First-principles data

formula; symmetry; functional; bulk modulus [GPa]
monoclinic CuSiO₃; C2/c, No. 15; r²SCAN+U; 165